Calculated properties

Crystal & Symmetry & Case & Functional & Remark & Result & expt. \\
\hline
InGaAs2 & Cm & (010) surface, 8.4 Å film & DFT (PBE) & - & ionization energy 4.94 eV & - \\
O3-NaRhO$_2$ & - & neutral vacancy on the sodium sublattice, 28-atom simulation cell, with respect to the elemental phases & SevenNet-0 (machine-learned potential) & - & formation energy 1.90 eV & - \\
SrTe & - & (001) film, about 13 Å thick & LAK & - & electron affinity 2.41 eV & - \\
Si6As5P & - & sheet & DFT-LDA & - & formation energy -0.02 eV/atom & - \\
LiBiCl$_4$ & C2/m, #12 & two-dimensional (2D) nanosheet, 3L & PBE+D3 & - & ionization energy 7.19 eV & - \\
GeSiCSn & R3m & (11-20) surface, 7.5 Å film & BLYP & doubtful: it includes the strain energy of another functional's geometry & surface energy 0.82 J/m2 & - \\
In$_3$Al$_2$AsSb$_4$ & Cm, #8 & - & DFT-LDA & doubtful: the gap is so narrow that the bands may be inverted & hole mass (harmonic mean over directions) 0.062 m_e & - \\
Pb2PF & R-3m & S substituting for P, 12.5% S & r2SCAN meta-GGA & - & lattice constant a 4.154 Å; lattice constant c 18.36 Å; mean distance from the doped site to its 6 nearest neighbours 2.946 Å; change in volume per atom 0.433 % & - \\
MnFeNi$_6$ & Fm$\bar{3}$m, #225 & - & DFT (PBEsol) & - & lattice constant a 6.997 Å & - \\
Hf$_2$GeN$_4$ & Imma, #74 & - & vdW-DF-C09 & - & hole mass (harmonic mean over directions) 0.558 m_e & - \\
In3AsSb2 & P3m1 & neutral Sb-on-As antisite, 24-atom cell & DFT (PBEsol) & doubtful & density of states within about 0.4 eV of the Fermi level 0.052 states/eV per atom & - \\
Rh2O3(II)-type Al$_2$O$_3$ & - & neutral lithium interstitial, 40 atoms per supercell & DFT (PBE) & - & largest shift of a host atom 0.316 Å & - \\
Cd$_2$HgZn$_2$S$_5$ & R3m, #160 & - & DFT (PBE) & - & bulk modulus 57 GPa & - \\
Cs$_2$ScTlCl$_6$ & Fm$\bar{3}$m, #225 & - & DFT (PBE) & - & computed band gap 3.33 eV & - \\
ScAgP$_2$S$_6$ & P$\bar{3}$1c, #163 & two-dimensional (2D) nanosheet, 1-layer slab & HSE06 hybrid DFT & - & electron affinity 3.71 eV & - \\
Si$_5$C(100) surface & I$\bar{4}$m2, #119 & slab thickness 7.1 Å, H-passivated & MACE-MPA-0 (machine-learned potential) & - & surface energy relative to the bulk and H2 molecules -0.325 J/m² & - \\
α-Na$_2$MoO$_4$ & - & neutral vacancy on the oxygen sublattice, 28-atom simulation cell, with respect to the elemental phases & r2SCAN meta-GGA & - & formation energy 5.34 eV & - \\
beta-Sn$_3$N$_4$(0001) surface & - & slab thickness = 5.2 Å & r2SCAN meta-GGA & - & computed smallest direct gap 0.457 eV & bulk Sn3N4 (γ, spinel, Fd-3m): band gap = 1.55 eV \\
W$_2$MoS$_6$ & Cm, #8 & - & HSE06@PBE & - & computed band gap 1.35 eV & - \\
Mg$_3$Au & - & slab model of the (0001) surface, thickness t ≈ 8 Å & DFT-LDA & - & density of states within about 0.2 eV of the Fermi level 0.386 states/eV per atom & - \\
Si2GeN4 & P21/m & (010) surface, 5.9 Å film & DFT-LDA & doubtful: it includes the strain energy of another functional's geometry & surface energy 2.79 J/m2 & - \\
Ta3SeS5 & - & sheet & revPBE & - & density of states within about 0.4 eV of the Fermi level 0.423 states/eV per atom & - \\
Ga4AlP4As & Cm & - & B3LYP & - & computed band gap 2.78 eV & - \\
HfNbCN & R3m, #160 & substitutional zirconium on the niobium site, site fraction 1/7 & DFT (PBE) & doubtful: it includes the strain energy of another functional's geometry & substitution energy -1.09 eV & - \\